First-principles data

DFT (r2SCAN) predicts that nickel trialuminide (NiAl₃) (space group Pnma) (D0_11 (Fe3C-type), axes ordered c < a < b, [100] tensile loading, lateral stresses relaxed to zero) has a distance between the Ni-Al neighbours that the load stretches most (at 0% tensile strain) of 2.465 Å, a distance between the Ni-Al neighbours that the load stretches most (at 1% tensile strain) of 2.483 Å, a distance between the Ni-Al neighbours that the load stretches most (at 2.5% tensile strain) of 2.514 Å, a distance between the Ni-Al neighbours that the load stretches most (at 5% tensile strain) of 2.573 Å, a distance between the Ni-Al neighbours that the load stretches most (at 7.5% tensile strain) of 2.645 Å and a distance between the Ni-Al neighbours that the load stretches most (at 10% tensile strain) of 2.727 Å.